First-principles data

- a-SiO₂ surface at a coverage of 4.1 F nm⁻², etch step (*O)SiF3 + HF(g) + NH3(g) → *OH + NH3(g) + SiF4(g) (HF breaking the last Si-O back bond, with NH3 as the proton's relay; once the site has reacted with 1 HF), Si center with bond distances of 1.56, 1.57 and 1.57 Å to F and 1.61 Å to O before reaction, 1.61 Å bond cleaved, 1.45 nm² simulation cell: r2SCAN+rVV10 (remark: one patch of a glass that a learned potential made; one site of one small amorphous model; the saddle covers only a later part of the step; the surface is metastable, as it has a lower form) Si-F distance at the transition state (a bond that the reaction forms) 1.59 Å, N-H distance at the transition state (a bond that the reaction forms) 1.02 Å, O-H distance at the transition state (a bond that the reaction forms) 1.37 Å, scissile F–H bond length in the transition structure 2.45 Å, scissile N–H bond length in the transition structure 1.16 Å, scissile Si–O bond length in the transition structure 2.37 Å
- Si(100)-(2×1) surface with every surface dimer terminated by one F per atom, etch step (*Si)2(*SiF)SiF + HF(g) → (*Si)(*SiF)SiF2 + *SiH (HF breaking the Si-Si back bond), 1.18 nm² surface cell: r2SCAN+rVV10 silicon-fluorine distance in the transition-state geometry, for the bond that forms 1.90 Å, silicon-hydrogen distance in the transition-state geometry, for the bond that forms 1.96 Å, r(F-H) at the TS, bond broken 1.05 Å, Si···Si separation in the transition state, a bond that is broken 2.77 Å, lower bound on the magnitude of the transition-state imaginary frequency 444 cm⁻¹
- β-Si₃N₄(0001) with surface group densities of 6.0 nm⁻² for OH and 6.0 nm⁻² for NH, etch step (*N)2(*NH)SiF + HF(g) → (*N)2SiF2···*NH2 (HF adding across the Si-N back bond (to *NH)), 1.50 nm² surface cell: r2SCAN+rVV10 (remark: the surface is metastable, as it has a lower form) Si-F distance at the transition state (a bond that the reaction forms) 2.25 Å, N-H distance at the transition state (a bond that the reaction forms) 1.03 Å, scissile F–H bond length in the transition structure 1.68 Å, TS imaginary frequency (lower bound) 262 cm⁻¹